TPSS gives LaYZnAl (space group F-43m) a near-Fermi-level density of states (DOS, window half-width ≈ 0.4 eV) of 0.771 states/eV per atom.
r²SCAN predicts that CuGeO3 (space group P21/c) (remark: doubtful: two programs disagree under PBEsol) has a total magnetic moment per atom of 0.2 μ_B/atom.
HSE gives neutral Al_Cu (next to 3 Al, 1 Co, 3 Cu and 4 Hf) in Hf2CoCu3Al2 (space group P3m1) (32-atom cell, from the pure elements) (remark: doubtful: it includes the strain energy of another functional's geometry) an energy of formation of -0.3 eV.
HSE12s gives the FePt2(001) surface (space group I4/mmm) (11.3 Å film) a calculated energy band gap of 0.0 eV.